{"compound": "Al2Au5", "space_group": "No. 15", "method": "r²SCAN", "average of the 12 shortest interatomic distances from the Au site [angstrom]": 2.926}